* SrZn2Sn2 in P2_1/m, (0 1 0) surface, film 9.0 angstroms in thickness: r²SCAN+SOC surface energy γ 0.64 J m-2
* Ag2MoO4 in Fd-3m: SCAN+rVV10 formation energy from the elements -1.35 eV atom⁻¹ [experimental value: formation enthalpy = -840.6 kJ/mol (298.15 K)]
* LaNiCuAl2 in P4/nmm, (1 0 0) surface, film 8.4 angstroms in thickness: HSE06 hybrid DFT (remark: doubtful: it includes the strain energy of another functional's geometry) surface energy γ 1.29 J m-2
* TaCrGa in C2/m, substitutional Mn impurity at the Cr site, 1 in every 12 substituted: HSE06 hybrid DFT N(E) within ~0.4 eV of EF 0.421 states/eV per atom
* Bi2Se3 in R-3c, (0001) surface, film 6.5 angstroms in thickness: PET-MAD-S 1.6 (machine-learned potential) surface energy γ 0.32 J m-2
* Zr3Ti2Ag in P4/mmm, (110) surface, 8.7 Å film: EAM (force field) surface energy γ 1.47 J m-2
* dhcp FeH: DFT (PBEsol) N(E) within ~0.2 eV of EF 0.481 states/eV per atom, spin polarization near the Fermi level -6.08 %, largest single-site spin moment (m_max) 1.940 μB
* La3ScZn4 in P4/mmm, substitutional Ti impurity at the Sc site, 1 in every 4 substituted: HSE06 hybrid DFT N(E) within ~0.4 eV of EF 0.794 states/eV per atom
* La4Pd2Sn5 in C2/m, (1 1 0) surface, film 12.9 angstroms in thickness: DFT (PBEsol) work function φ 3.89 eV
* Cu2Al2S3Te in C2, substitutional Se impurity at the S site (site 1 of 2), 1 in every 12 substituted: CAM-B3LYP calculated largest energy gap near the Fermi level 5.339 eV, calculated ε(lowest unoccupied) − ε(highest occupied) 5.339 eV
* orthorhombic LaTiO3 in Pnma, substitutional Mn impurity at the Ti site, 1 in every 8 substituted: HISS total spin magnetic moment of the cell 3 μB, largest single-site spin moment (m_max) 4.360 μB
* CoSi in P2_1/c: DFT (PBEsol) N(E) within ~0.4 eV of EF 0.241 states/eV per atom
* Ba5CaMg4 in P4/mmm, (101) surface, 16.7 Å film: BEEF-vdW N(E) within ~0.2 eV of EF 1.231 states/eV per atom
* Fe2Pd6Ag, film with its surfaces parallel to the (001) planes, ≈8-Å-thick layer with the outermost Fe substituted by Ni, indices in the ordered crystal's lattice basis: PBEsol+SOC N(E) within ~0.2 eV of EF 1.496 states/eV per atom, largest single-site spin moment (m_max) 0.987 μB, largest single-atom μ_orb (magnitude) 0.144 μB
* TiPt2Al4 in R-3m, (10-11) surface, 10.9 Å film: HSE12s calculated E_gap 0.00 eV
* CdZn4O5 in I-4m2, substitutional Cu impurity at the Zn site (site 1 of 2), 1 in every 20 substituted: r2SCAN meta-GGA total spin magnetic moment of the cell 1 μB, largest single-site spin moment (m_max) 0.660 μB